DFT results

[r2SCAN+rVV10] LiBiO4H2 (space group Pm, No. 6): cell volume per atom = 10.3 Å3/atom
[DFT-r2SCAN] HfMo2O8 (hafnium molybdate) (space group P63/m, No. 176): cell volume per atom = 20.4 Å3/atom
[r2SCAN+rVV10] BaMg3GeBiI (space group P-3m1, No. 164): cell volume per atom = 31.5 Å3/atom
[r2SCAN+U] TiSiO4 (titanium orthosilicate) (space group I41/amd, No. 141): cell volume per atom = 9.7 Å3/atom
[DFT-r2SCAN] Cu2Hf (space group P6/mmm, No. 191): cell volume per atom = 14.7 Å3/atom
[DFT (LDA)] Be2Ta3Si (space group Cmcm, No. 63): cell volume per atom = 13.2 Å3/atom
[DFT-r2SCAN] Ti2BN (space group P63mc, No. 186): cell volume per atom = 10.2 Å3/atom
[r2SCAN+rVV10] TaNb5O24P4F2 (space group P21/c, No. 14): cell volume per atom = 14.3 Å3/atom
[DFT-r2SCAN] Ir2AgP2Br (space group I4/mmm): cell volume per atom = 19.9 Å3/atom
[r2SCAN+rVV10] AgAc2S (space group Cmcm, No. 63): cell volume per atom = 30.2 Å3/atom
[r2SCAN+rVV10] BiInS3 (space group Pnma): cell volume per atom = 22.7 Å3/atom
[DFT-r2SCAN] Cd4Ca9Sr4O17 (space group P4/mmm, No. 123): cell volume per atom = 15.2 Å3/atom
[r2SCAN+rVV10] BeCd2Te2I2 (space group C2, No. 5): cell volume per atom = 32.8 Å3/atom
[r2SCAN+rVV10] CaAl2Te4 (space group I422): cell volume per atom = 31.4 Å3/atom
[r2SCAN+rVV10] Lu2MgHfTe6 (space group P-31m): cell volume per atom = 30.8 Å3/atom
[r2SCAN+rVV10] Y5Ta2O12 (space group C2/m): cell volume per atom = 13.3 Å3/atom
[r2SCAN+U] Al2Mo2O12As (space group C2/c, No. 15): cell volume per atom = 15.5 Å3/atom
[DFT-r2SCAN] Al47SrSi16 (space group I4/mmm, No. 139): cell volume per atom = 15.8 Å3/atom
[r2SCAN+rVV10] BaIr4Sb12 (space group Im-3): cell volume per atom = 24.4 Å3/atom
[HSEsol] BeMg20Se21 (space group P1, No. 1): cell volume per atom = 25.4 Å3/atom
[DFT-r2SCAN] Al3Fe5B2 (space group P4/mbm, No. 127): cell volume per atom = 10.7 Å3/atom
[r2SCAN+rVV10] Ba5As3 (space group P63/mcm, No. 193): cell volume per atom = 36.9 Å3/atom
[DFT-r2SCAN] ZrSc3N (space group R3m, No. 160): cell volume per atom = 19.1 Å3/atom
[DFT-r2SCAN] Ta20Si13 (space group C2/c, No. 15): cell volume per atom = 15.7 Å3/atom